## one added water molecule (whole or as two hydroxyls) in amorphous Ga-Zn oxide (Ga:Zn = 1:1), at a site beside a void where it rests at charge 0 as two hydroxyls, with O bonded to Ga at 1.85 Å, Zn at 1.99 Å, Zn at 2.49 Å, and O bonded to Ga at 1.98 Å, Zn at 2.01 Å, Zn at 2.09 Å
DFT (r2SCAN) results
remark: a learned potential made the glass; not checked against measurements, and a related check on crystals missed; one site in one model; includes a lasting rearrangement of the glass
energy change on splitting the molecule into two hydroxyl groups: -0.19 eV

## water molecule taken up intact or as two OH groups by an amorphous oxide of indium, gallium and zinc in the atomic ratio 5:1:3, at a site beside a void where it rests at charge 0 as two hydroxyls, with O bonded to Zn at 2.03 Å, In at 2.22 Å, In at 2.31 Å, and O bonded to In at 2.13 Å, In at 2.16 Å, In at 2.43 Å
HSE06 (relaxed in HSE06) results
remark: a learned potential made the glass; not checked against measurements, and a related check on crystals missed; one site in one model
energy change on splitting the molecule into two hydroxyl groups: -1.46 eV

## one added water molecule (whole or as two hydroxyls) in amorphous Ga-Zn oxide (Ga:Zn = 1:2), at a site beside a void where it rests at charge 0 as two hydroxyls, with O bonded to Ga at 1.87 Å, Zn at 1.98 Å, and O bonded to Zn at 1.95 Å, Zn at 2.03 Å, Zn at 2.05 Å
HSE06 (relaxed in HSE06) results
remark: a learned potential made the glass; not checked against measurements, and a related check on crystals missed; one site in one model; includes a lasting rearrangement of the glass
energy change on splitting the molecule into two hydroxyl groups: -0.72 eV

## one added water molecule (whole or as two hydroxyls) in amorphous In2O3, at a site beside a void where it rests at charge 0 as two hydroxyls, with O bonded to In at 2.14 Å, In at 2.20 Å, and O bonded to In at 2.15 Å, In at 2.22 Å, In at 2.23 Å
DFT (r2SCAN) results
remark: a learned potential made the glass; not checked against measurements, and a related check on crystals missed; one site in one model
energy change on splitting the molecule into two hydroxyl groups: -0.57 eV

## water interstitial (H2O or 2 OH) in a-InGaZnO4 (low density, 5.24 g cm⁻³), at a site beside a void where it rests at charge 0 as two hydroxyls, with O bonded to Zn at 1.99 Å, Zn at 2.04 Å, In at 2.25 Å, and O bonded to Zn at 2.02 Å, In at 2.18 Å
HSE06 (relaxed in HSE06) results
remark: a learned potential made the glass; not checked against measurements, and a related check on crystals missed; one site in one model
energy change on splitting the molecule into two hydroxyl groups: -0.06 eV

## one added water molecule (whole or as two hydroxyls) in amorphous In-Ga-Zn oxide (In:Ga:Zn = 1:1:2), mean over sites beside voids
DFT (r2SCAN) results
remark: a learned potential made the glass; not checked against measurements, and a related check on crystals missed
energy change on splitting the molecule into two hydroxyl groups: -0.56 eV

## one added water molecule (whole or as two hydroxyls) in amorphous In-Ga-Zn oxide (In:Ga:Zn = 2:1:2), at a site beside a void where it rests at charge 0 as two hydroxyls, with O bonded to Zn at 2.09 Å, In at 2.25 Å, In at 2.29 Å, and O bonded to Zn at 1.95 Å, In at 2.30 Å
DFT (r2SCAN) results
remark: a learned potential made the glass; not checked against measurements, and a related check on crystals missed; one site in one model
energy change on splitting the molecule into two hydroxyl groups: -0.23 eV

## one added water molecule (whole or as two hydroxyls) in amorphous In-Ga-Zn oxide (In:Ga:Zn = 1:3:6), at a site beside a void where it rests at charge 0 as two hydroxyls, with O bonded to Zn at 2.01 Å, Zn at 2.22 Å, In at 2.28 Å, and O bonded to Ga at 2.06 Å, In at 2.17 Å, In at 2.20 Å
hybrid DFT (HSE06) results
remark: a learned potential made the glass; not checked against measurements, and a related check on crystals missed; one site in one model
energy change on splitting the molecule into two hydroxyl groups: -0.58 eV

## one added water molecule (whole or as two hydroxyls) in amorphous In-Ga oxide (In:Ga = 1:1), at a site beside a void where it rests at charge 0 as two hydroxyls, with O bonded to In at 2.12 Å, In at 2.17 Å, and O bonded to Ga at 1.99 Å, Ga at 2.09 Å, In at 2.27 Å
DD-PBE0 results
remark: a learned potential made the glass; not checked against measurements, and a related check on crystals missed; one site in one model; includes a lasting rearrangement of the glass
energy change on splitting the molecule into two hydroxyl groups: -0.06 eV

## one added water molecule (whole or as two hydroxyls) in amorphous In-Zn oxide (In:Zn = 5:1), mean over sites next to voids
HISS results
remark: a learned potential made the glass; not checked against measurements, and a related check on crystals missed
energy change on splitting the molecule into two hydroxyl groups: -0.85 eV

## one added water molecule (whole or as two hydroxyls) in amorphous In-Zn oxide (In:Zn = 1:3), at a site beside a void where it rests at charge 0 as two hydroxyls, with O bonded to Zn at 2.05 Å, Zn at 2.10 Å, In at 2.15 Å, and O bonded to Zn at 2.04 Å, Zn at 2.08 Å, Zn at 2.10 Å
hybrid DFT (HSE06) results
remark: a learned potential made the glass; not checked against measurements, and a related check on crystals missed; one site in one model
energy change on splitting the molecule into two hydroxyl groups: -0.46 eV

## water molecule taken up intact or as two OH groups by an amorphous oxide of indium, gallium and zinc in the atomic ratio 3:1:1, at a site beside a void where it rests at charge 0 as two hydroxyls, with O bonded to In at 2.15 Å, In at 2.19 Å, In at 2.23 Å, and O bonded to Ga at 2.14 Å, In at 2.25 Å, In at 2.32 Å
HSE06 (relaxed in HSE06) results
remark: a learned potential made the glass; not checked against measurements, and a related check on crystals missed; one site in one model
energy change on splitting the molecule into two hydroxyl groups: -0.76 eV

## one added water molecule (whole or as two hydroxyls) in amorphous In-Ga-Zn oxide (In:Ga:Zn = 5:1:6), at a site beside a void where it rests at charge 0 as two hydroxyls, with O bonded to Zn at 2.09 Å, In at 2.27 Å, In at 2.30 Å, and O bonded to Zn at 1.96 Å, Zn at 2.05 Å, Zn at 2.23 Å
DD-PBE0 results
remark: a learned potential made the glass; not checked against measurements, and a related check on crystals missed; one site in one model; includes a lasting rearrangement of the glass
energy change on splitting the molecule into two hydroxyl groups: -0.22 eV

## one added water molecule (whole or as two hydroxyls) in amorphous In-Ga-Zn oxide (In:Ga:Zn = 1:4:1), at a site beside a void where it rests at charge 0 as two hydroxyls, with O bonded to Ga at 1.90 Å, Zn at 2.08 Å, In at 2.38 Å, and O bonded to Zn at 1.96 Å, Zn at 2.11 Å, In at 2.28 Å
hybrid DFT (HSE06) results
remark: a learned potential made the glass; not checked against measurements, and a related check on crystals missed; one site in one model; includes a lasting rearrangement of the glass
energy change on splitting the molecule into two hydroxyl groups: -0.13 eV

## one added water molecule (whole or as two hydroxyls) in amorphous In-Zn oxide (In:Zn = 1:1), at a site beside a void where it rests at charge 0 as two hydroxyls, with O bonded to In at 2.12 Å, Zn at 2.16 Å, Zn at 2.29 Å, and O bonded to Zn at 2.04 Å, In at 2.29 Å, In at 2.33 Å
DD-PBE0 results
remark: a learned potential made the glass; not checked against measurements, and a related check on crystals missed; one site in one model; includes a lasting rearrangement of the glass
energy change on splitting the molecule into two hydroxyl groups: -0.53 eV

## water molecule taken up intact or as two OH groups by an amorphous oxide of indium, gallium and zinc in the atomic ratio 1:1:4, mean over sites next to voids
hybrid DFT (HSE06) results
remark: a learned potential made the glass; not checked against measurements, and a related check on crystals missed
energy change on splitting the molecule into two hydroxyl groups: -0.68 eV

## water molecule taken up intact or as two OH groups by an amorphous oxide of indium, gallium and zinc in the atomic ratio 1:3:2, mean over sites next to voids
hybrid DFT (HSE06) results
remark: a learned potential made the glass; not checked against measurements, and a related check on crystals missed
energy change on splitting the molecule into two hydroxyl groups: -0.49 eV

## extra H2O (molecular or dissociated to form two hydroxyls) in amorphous Ga2O3, at a site beside a void where it rests at charge 0 as a whole molecule, with O bonded to Ga at 2.20 Å
DFT (r2SCAN) results
remark: a learned potential made the glass; not checked against measurements, and a related check on crystals missed; one site in one model
energy change on splitting the molecule into two hydroxyl groups: 0.19 eV

## water molecule taken up intact or as two OH groups by an amorphous oxide of indium, gallium and zinc in the atomic ratio 2:1:3, at a site beside a void where it rests at charge 0 as two hydroxyls, with O bonded to Zn at 2.16 Å, In at 2.19 Å, Zn at 2.29 Å, and O bonded to Zn at 2.02 Å, Zn at 2.16 Å, In at 2.16 Å
HSE06 (relaxed in HSE06) results
remark: a learned potential made the glass; not checked against measurements, and a related check on crystals missed; one site in one model
energy change on splitting the molecule into two hydroxyl groups: -1.23 eV

## one added water molecule (whole or as two hydroxyls) in amorphous In-Ga oxide (In:Ga = 1:2), at a site beside a void where it rests at charge 0 as two hydroxyls, with O bonded to In at 2.12 Å, In at 2.17 Å, and O bonded to Ga at 1.93 Å, In at 2.19 Å
HISS results
remark: a learned potential made the glass; not checked against measurements, and a related check on crystals missed; one site in one model
energy change on splitting the molecule into two hydroxyl groups: -0.38 eV

## one added water molecule (whole or as two hydroxyls) in amorphous Ga-Zn oxide (Ga:Zn = 2:1), at a site beside a void where it rests at charge 0 as two hydroxyls, with O bonded to Zn at 2.03 Å, Zn at 2.10 Å, Zn at 2.11 Å, and O bonded to Ga at 1.88 Å, Zn at 2.09 Å
DFT (r2SCAN) results
remark: a learned potential made the glass; not checked against measurements, and a related check on crystals missed; one site in one model
energy change on splitting the molecule into two hydroxyl groups: -0.26 eV

## water molecule taken up intact or as two OH groups by an amorphous oxide of indium, gallium and zinc in the atomic ratio 1:2:1, mean over sites next to voids
DD-PBE0 results
remark: a learned potential made the glass; not checked against measurements, and a related check on crystals missed
energy change on splitting the molecule into two hydroxyl groups: -0.53 eV

## one added water molecule (whole or as two hydroxyls) in amorphous In-Ga-Zn oxide (In:Ga:Zn = 3:2:1), at a site beside a void where it rests at charge 0 as two hydroxyls, with O bonded to Zn at 2.08 Å, In at 2.13 Å, In at 2.25 Å, and O bonded to In at 2.13 Å, In at 2.46 Å
hybrid DFT (HSE06) results
remark: a learned potential made the glass; not checked against measurements, and a related check on crystals missed; one site in one model
energy change on splitting the molecule into two hydroxyl groups: 0.02 eV